First-principles data

formula	method	remark	segregation energy of the defect from the CuAl<sub>2</sub> lattice interior (negative = trapped at the boundary) [eV]
diffusion of the interstitial C along the (112)[1-10] symmetric tilt grain boundary in θ-CuAl2	DFT-r2SCAN	not checked against measurements; some host atoms leave their sites in the lowest form	-0.29